compound, symmetry, case, functional, remark, result
gaseous SO2F2, -, name: sulfuryl fluoride, binary-encounter-Bethe (BEB) theory on Hartree-Fock orbitals with an ωB97M-V threshold, not checked against measurements, Maxwellian electron-impact ionization rate coefficient at Te = 2 eV 1.3e-17 m³/s; Maxwellian electron-impact ionization rate coefficient at Te = 3 eV 2.2e-16 m³/s; Maxwellian electron-impact ionization rate coefficient at Te = 5 eV 2.6e-15 m³/s; Maxwellian electron-impact ionization rate coefficient at Te = 10 eV 2.3e-14 m³/s
"polar orthorhombic (space group No. 29, Pca2_1) HfO₂ containing V on 12.5% of cation sites and compensating cation-site vacancies on 3.12% of cation sites", -, "fully relaxed, single Hf₂₇V₄O₆₄ SQS", r2SCAN, not checked against measurements, unit-cell dimension a 5.305 angstrom; cell length b 4.984 angstrom; c 5.063 angstrom
tetragonal (P42/nmc) Hf0.25Zr0.75O2 with Y on 12.5% of the cation sites and compensating vacancies on 3.12% of the O sites, -, "stress-free, one quasi-random Zr21Hf7Y4O62 cell", LDA, not checked against measurements, average high-frequency dielectric constant ε∞ 5.32
the gas-phase dissociation TiCp(OH) → Ti(OH) + Cp, -, -, CCSD(T)//ωB97X-D3(BJ), not checked against measurements; a ground state's spin is unsure, 0 K bond dissociation energy 4.85 eV
amorphous oxide with a metal composition of In:Ga:Zn = 2:1:1, -, "O atom (of a hydroxyl; neighbours Ga at 1.95 Å (which has 5 O), Ga at 1.99 Å (6 O), Zn at 2.38 Å (5 O); H at 0.973 Å; 0.97 Å from the defect) at an O vacancy holding two H (charge +2; as one H on metal and a hydroxyl; the missing O was bonded to 4 In; nearest metals In at 2.0 Å, In at 2.3 Å, In at 2.4 Å, In at 2.7 Å and In at 3.6 Å)", r2SCAN, "not checked against measurements; a learned potential made the glass; without the cell's charged background, about 0.2 eV higher per unit of positive charge; with the core hole its sign may differ", initial-state ΔBE(O 1s) vs. the O mean in the defect-free film 1.23 eV; initial-state oxygen 1s core-electron binding energy minus that of the same atom without the defect 1.85 eV
gaseous Ga(C5Me5), -, name: (pentamethylcyclopentadienyl)gallium, binary-encounter-Bethe (BEB) theory on Hartree-Fock orbitals with an ωB97M-V threshold, not checked against measurements, 50 eV total electron ionisation (EI) cross-section 26.1 Å²; 70 eV total electron ionisation (EI) cross-section 27.4 Å²; 100 eV total electron ionisation (EI) cross-section 26.5 Å²; 200 eV total electron ionisation (EI) cross-section 20.9 Å²; 500 eV total electron ionisation (EI) cross-section 12.4 Å²; 1000 eV total electron ionisation (EI) cross-section 7.57 Å²
"Cl-transfer step from adsorbed IrCl₂ to the Ir(111) surface, IrCl₂* → IrCl* + Cl*", -, -, r2SCAN+rVV10//rev-vdW-DF2, the same calculation in rev-vdW-DF2 missed its lab check; a bond is so stretched that an adsorbate may be little more than its pieces, "forward barrier Ea,fwd, referenced to the adsorbed reactant 0.27 eV"
monoclinic HfO2, P21/c, "Cd on Hf's site, net spin 1 μB at charge +1 and 0 μB at charge 0", r2SCAN, the same atoms are lower as another defect, mass-weighted lattice relaxation ΔQ between the +1 and 0 charge states 2.27 amu^½ Å; largest single-atom relaxation between charge states +1 and 0 0.19 angstrom